Simulation summary

GeNbO4 (R-3m, no. 166) by MACE-MPA-0 (machine-learned potential) => elastic constant C44 125.8 GPa, Poisson's ratio (Hill average) 0.333, longitudinal speed of sound in a polycrystal 7.153 km/s, transverse speed of sound in a polycrystal 3.581 km/s, elastic Debye temperature 543.9 K
trigonal tellurium, +2.25% shear strain between [1-100] and [11-20] by DFT-LDA => lowest optical phonon at the zone centre (negative if imaginary) 77.80 cm⁻¹
Al6Sb5As (Pm, no. 6) by GGA-PBEsol => formation energy -0.15 eV/atom
SnTiBa2O6 (P4/mmm, no. 123), -3% biaxial strain in the (001) plane by GGA-PBE => theoretical band gap 2.58 eV
SnZn2GeO6 (R3, no. 146), -4.5% biaxial strain in the (0001) plane, other dimensions held by GGA-PBE => energy relative to the unstrained cell 72.94 meV/atom, mean in-plane stress, positive in tension -26.07 GPa
Al10AgCuNb2Ta2 (I4/mmm, no. 139), +1% biaxial strain in the (001) plane by GGA-PBE => strain normal to the (001) plane -0.721 %
FeCo (Cmmm, no. 65), -1% uniaxial strain along [001] by vdW-DF => density of states within about 0.2 eV of the Fermi level 0.856 states/eV per atom, mean Fermi velocity 3.586 10⁵ m/s, spin polarisation near the Fermi level -67.01 %, largest spin moment on one atom 2.568 μB [observed: unstrained Fe0.5Co0.5 (alloy): ordered moment = 2.9 μB (for Fe, neutron diffraction)]
HfTiTa2N4 (P2/m) by SCAN => density of states within about 0.2 eV of the Fermi level 0.372 states/eV per atom
Zn3CdTe4 (Cm, no. 8) by GGA-PBEsol => lowest optical phonon at the zone centre (negative if imaginary) 30.96 cm⁻¹
Mn3W3B4 (Amm2, no. 38) by MACE-MPA-0 (machine-learned potential) => lowest optical phonon at the zone centre (negative if imaginary) 110.7 cm⁻¹
Ge3Si5 (Cm, no. 8), -0.75% uniaxial strain along [100] by Tersoff (force field) => volume 20.9 Å³/atom
Co3Ru3TiTa (P4mm, no. 99) by DFT-LDA (remark: doubtful: it includes the strain energy of another functional's geometry) => formation energy -0.22 eV/atom